Calculated properties

With r2SCAN on r2SCAN+rVV10 geometries, we obtain for a surface Ti atom (bonded to 5 O, and to N of the adsorbate; 1.2 Å below the adsorbate-free surface's top heavy atom; one of 2 alike) beside the adsorbed product of the step N2H4 → NHNH2* + H* (N2H4 dissociates at a bond to H) on TiO<sub>2</sub>(110) (rutile, clean surface) (surface coverage 0.87 nm⁻²) (remark: the product may have lower forms) a ground-state Bader charge of Ti of 2.29 e, a Bader charge of Ti with the core hole (hole charge included) of 2.06 e and a range of initial-state Ti 2p3/2 core-level shifts among like atoms (max − min) of 0.13 eV.
Calculations on Pt<sub>C</sub> in diamond (C) (q = +2) with HSE06 (partly with r2SCAN force constants) + T-matrix (remark: not checked against measurements; from a small supercell, whose images affect the defect strongly) yield a lowest resonance frequency of phonon scattering from scattering phase shifts, sharp and broad resonances alike of 4.7 THz.
With r²SCAN, we obtain for a P<sub>C</sub>-V<sub>C</sub> pair in 4H-SiC (both on k sites of C, spin moment 0 μB in charge state +3 and 1 μB in charge state +2) (remark: the pair isn't bound at some charges; from an extrapolated curve; such barriers missed their lab check, and real ones can be far lower) a classical barrier to electron trapping by the defect in charge state +3, from configuration-coordinate curves of 1.92 eV.
With HSE06, we obtain for an Al<sub>Zr</sub>-Ta<sub>Hf</sub> pair in ordered Hf<sub>0.5</sub>Zr<sub>0.5</sub>O<sub>2</sub> (space group Pc) (polar orthorhombic phase, Hf and Zr in alternate (001) planes, charge -1, spin 1/2, about C1 symmetry, nucleus: Ta with 7 O at 2.01 to 2.29 Å, part of the defect and with the most spin) (remark: transition-metal guests' couplings missed their lab check; much of the isotropic part may be the PAW potential's error; the PAW potential made test molecules' isotropic parts too large; the orbital term is left out, and may be large; the isotropic part lacks core polarization; in a test radical the isotropic part was over 25% off the all-electron value) a principal ¹⁸¹Ta HFCC (lowest in magnitude) of -355 MHz, a ¹⁸¹Ta principal hyperfine constant of second-largest magnitude of -436 MHz and a principal ¹⁸¹Ta hyperfine coupling constant (largest in magnitude) of -621 MHz.
Calculations on a Mg<sub>Al</sub>-V<sub>Al</sub> pair in rhombohedral LaAlO<sub>3</sub> (space group R-3c) (charge -2, atom: O with 1 O at 1.49 Å, 1 Al at 2.09 Å and 4 La at 2.59 to 2.82 Å, 1.8 Å from the defect) with PBEsol ΔSCF on r2SCAN geometries (remark: such values missed their lab check) yield a ΔE<sub>B</sub>(O 1s) relative to the perfect crystal of 1.84 eV.
With r2SCAN with semicore states, we obtain for an O atom (bonded to 3 In and 1 Ga at 1.85 to 2.28 Å) in a-InGaO (In:Ga = 2:1) (quenched structure 6, no defects) (remark: such values missed their lab check; a learned potential made the glass) a ¹⁷O quadrupolar coupling constant C_Q of -3.16 MHz.
With RPBE ΔSCF on r2SCAN+rVV10 geometries, we obtain for an N atom (bonded to 2 H and C, and to Cu of the surface; one of 2 alike) of intact adsorbed ethylenediamine on uncovered (111) face of copper (surface coverage 1.14 nm⁻²) (remark: not checked against measurements) a core-level N 1s binding-energy shift (relative to N bonded to 2 H and C in gaseous ethylenediamine, a mean over 2 such atoms, after adding the adsorbate-free surface's work function) of -0.15 eV.
Calculations on the reaction OH* + EtSH → SEt* + H2O (surface group's replacement) on hydroxylated hexagonal La<sub>2</sub>O<sub>3</sub>(0001) (10.0 OH nm⁻²) (lateral cell area of 1.20 nm²) with ωB97M-V//r2SCAN+rVV10 (remark: not checked against measurements; a barrierless path may exist; a higher saddle may lie on the way; a lower path may exist; the product isn't quite the equation's; the saddle covers only a later part of the step) yield a forward activation energy, maximum minimum-to-transition-state rise of 0.09 eV and a transition state energy with respect to the isolated reactants of -0.68 eV.
Calculations on magnesium-doped Hf<sub>0.75</sub>Zr<sub>0.25</sub>O<sub>2</sub>, monoclinic P21/c polymorph, 3.12% cation-site substitution, 1.56% of O sites vacant as compensation (stress-free, Hf<sub>23</sub>Zr<sub>8</sub>MgO<sub>63</sub> SQS supercell, one configuration) with r2SCAN+rVV10 yield an average Bader charge per Mg atom of 1.77 e, an average Bader charge per Hf atom of 2.72 e, an average Bader charge per Zr atom of 2.68 e and an average Bader charge per O atom of -1.36 e.
Calculations on an O atom (neighbours Ga at 1.87 Å (which has 4 O), Zn at 1.88 Å (3 O), In at 2.07 Å (5 O); 3.83 Å from the defect) at an O vacancy (charge 0; the missing O was bonded to 2 In, 1 Ga and 1 Zn; nearest metals In at 1.8 Å, Zn at 1.9 Å, In at 2.3 Å, Zn at 3.2 Å and Ga at 3.2 Å) in non-crystalline In–Ga–Zn oxide with [In]:[Ga]:[Zn] = 1:3:2 (spectral broadening 1 eV, measured ZnO peak used as the energy calibration standard) with r2SCAN with a full core hole (remark: such values missed their lab check; a learned potential made the glass; includes a lasting rearrangement of the glass) yield an O K-edge absorption onset at a cross section of 0.25 Mb of 531.94 eV, a normalized first moment of the O K-edge XAS spectrum over 528–548 eV of 538.90 eV, an energy of the 1st of 2 peaks in the oxygen K-edge X-ray absorption spectrum of 533.6 eV and a photon energy of O K-edge absorption peak 2 of 2 of 537.6 eV.
Calculations on Ta<sub>i</sub> in wurtzite GaN (spin state with total moment 1 μB for defect charge +4 and 0 μB for defect charge +3, metastable form of the defect at charge +4) with HISS (remark: the same atoms are lower as another defect; an unsure charge correction; this method missed its lab check) yield a (4+/3+) level relative to the valence band maximum of 1.07 eV and a (4+/3+) level's depth below the conduction band minimum of 2.99 eV.
Calculations on an In atom (neighbours O at 2.18, 2.19, 2.30, 2.37 and 2.45 Å; H at 1.72 Å; nearest metal Ga at 3.10 Å; 1.72 Å from the defect) at an O vacancy with one H 3.2 Å away (charge -1; as H on metal; the missing O was bonded to 2 In, 1 Ga and 1 Zn; the metals nearest to the vacant site are Ga at 1.5 Å, In at 1.9 Å, In at 2.1 Å, Ga at 3.7 Å and In at 3.8 Å) in non-crystalline In–Ga–Zn oxide with [In]:[Ga]:[Zn] = 4:1:1 with r2SCAN ΔSCF (remark: not checked against measurements; a learned potential made the glass; it may ionize in a larger cell; metals trap two of the electrons, and in HSE06 such forms are almost never as stable as charge +1; includes a lasting rearrangement of the glass; without the cell's charged background, about 0.2 eV higher per unit of positive charge) yield a core-electron binding energy shift ΔCEBE of In 3d from the In mean in the defect-free film of 0.04 eV.
With HSE06 on r2SCAN geometries, we obtain for the recoil ejection of O from the surface of fluorinated alpha-Al<sub>2</sub>O<sub>3</sub> (0001) bearing 5.1 on-top F/nm² and 5.1 bridge-bonded F/nm² (O atom 2.37 Å below the topmost atom, with 3 O-Al bonds to the surface, recoil along the outward surface normal, 1.37 nm² cell, 0 K) (remark: not checked against measurements) a single-point removal energy of neutral O with no geometry optimization of 9.63 eV.
Calculations on one triplet O2 molecule in a-As<sub>2</sub>Se<sub>3</sub> (deepest energy well in a single cell, centered 2.79 Å from the closest atom of the undisturbed matrix, with a closest contact of 2.81 Å between O and As) with r2SCAN+rVV10 (remark: not checked against measurements; a learned potential made the glass; the search can miss sites where the gas takes an electron or reacts) yield an E(host + dissolved gas) − E(host) − E(free gas) of -0.13 eV and a solution-energy zero-point correction ΔE<sub>ZPE</sub> of 0.02 eV.
With LAK on r2SCAN geometries, we obtain for an O atom (bonded to 2 Ga and 1 Zn; 3.70 Å from the defect) at interstitial H (charge -1; as a hydroxyl; nearest metals Ga at 2.3 Å, Zn at 2.5 Å, Ga at 2.5 Å, Ga at 2.8 Å and Zn at 3.0 Å) in non-crystalline In–Ga–Zn oxide with [In]:[Ga]:[Zn] = 1:1:2 (remark: such values missed their lab check; a learned potential made the glass; metals trap two of the electrons, and in HSE06 such forms are almost never as stable as charge +1; includes a lasting rearrangement of the glass) a ¹⁷O quadrupolar coupling constant C_Q of 4.87 MHz.
Calculations on a Ge<sub>Ga</sub>-Mg<sub>Ga</sub> pair in beta-Ga<sub>2</sub>O<sub>3</sub> (charge 0, on the Ga site with 4 O at 1.84 to 1.87 Å and the Ga site with 6 O at 1.94 to 2.07 Å, atom: Ge with 4 O at 1.74 to 1.79 Å, part of the defect) with r2SCAN ΔSCF (remark: such values missed their lab check) yield a Ge 2p core-level binding energy shift relative to substitutional Ge on the Ga site in charge state +1 of -0.43 eV, an initial-state Ge 2p binding-energy shift with respect to the Ge_Ga defect with charge +1 of -0.45 eV and a Ge 2p XPS shift due to final-state effects (referenced to germanium substituting for gallium in the +1 charge state) of 0.02 eV.
Calculations on Mn-for-Ni substitution at the (011) twin boundary of MnP-structure NiSi (with 1.51 solute atoms per square nanometre) with r²SCAN yield a d<sub>min</sub>(Mn-Si) of 2.22 Å, a d<sub>min</sub>(Mn-Ni) of 2.65 Å, a QTAIM (Bader) atomic charge of the Mn solute of 0.03 e and an additional expansion perpendicular to the boundary plane vs. the clean boundary of -0.01 Å.
With rev-vdW-DF2, we obtain for the band of the bend of SiH bonded to three Si (2 modes per cell) at the reacting site after the step Si2H6(g) → Si2H5* + H* (at two neighbouring top atoms (bare Si and bare Si)) on otherwise H-terminated Si(111) (A<sub>cell</sub> = 1.2 nm²) (remark: the product may have lower forms) a harmonic vibrational frequency (intensity-weighted average) of 605 cm⁻¹.
Calculations on wurtzite ZnO with 16.7% Na and 16.7% B on the cation sublattice (stress-free, Zn<sub>32</sub>Na<sub>8</sub>B<sub>8</sub>O<sub>48</sub> SQS supercell, one configuration) with LDA (remark: not checked against measurements) yield a v<sub>L</sub> along c at constant D of 5.73 km/s.
Calculations on bond scission in adsorbed SiCl2CH3 yielding SiClCH3* + Cl* on the Si/Ti-terminated (131) plane of the C54 polymorph of TiSi2 (Miller indices for a < b < c) with optB88-vdW//rev-vdW-DF2 (remark: not checked against measurements) yield a surface reaction energy ΔE, each adsorbate in its own cell of -0.41 eV.
Calculations on an intermediate of the gas-phase protolysis Co(EtCp)2 + HI → Co(EtCp)I + EtCpH (doublet, whose only reacting bonds are the old Co-C and the new H-C; EtCpH: 1-ethylcyclopentadiene) with ωB97X-D3(BJ) yield an entropy with respect to the infinitely separated reactants (298 K, 1 bar) of -145.6 J/(mol K), a total Hirshfeld charge of the reactant 1 fragment of 0.57 e and an excess of spin-up over spin-down electrons on the first reactant's atoms of 0.98.
With rev-vdW-DF2 with HSE06 band edges, we obtain for Si<sub>In</sub> in ordered In<sub>0.25</sub>Al<sub>0.75</sub>As (space group P-43m) (ordered compound, μ<sub>i</sub> set to the pure elements) (remark: not checked against measurements) a formation energy ΔE<sub>f</sub> with the Fermi level at the center of the bandgap of 0.51 eV and a stable charge state q at midgap E<sub>F</sub> of 1 e.
With rev-vdW-DF2, we obtain for the solid phase of Os<sub>3</sub>(CO)<sub>10</sub>ClH (crystal of discrete molecules packed in P-1, 2 f.u. in the primitive cell) (remark: this method missed its lab check on differences between like compounds; melting and decomposition are ignored; this method overstates metal-organics' vapor pressures, on average over tenfold; this functional's sublimation energies depend on the pseudopotentials) a vapour pressure at 0 °C expressed as log₁₀(p/Pa) of -0.8, a vapour pressure at 25 °C expressed as log₁₀(p/Pa) of 0.8, a vapour pressure at 50 °C expressed as log₁₀(p/Pa) of 2.1, a vapour pressure at 100 °C expressed as log₁₀(p/Pa) of 4.2 and a temperature for a sublimation pressure of 1 Torr of 324 K.
With RPBE-D3//r2SCAN+rVV10, we obtain for CF2 adsorbed on Ge(111), with one H on each top Ge atom (coverage 0.80 per nm², reacted: CHF2 (with H from the surface, on Ge)) (remark: not checked against measurements; other products may be lower) a reactive adsorption energy relative to the gas-phase molecule (negative = exothermic) of -2.43 eV.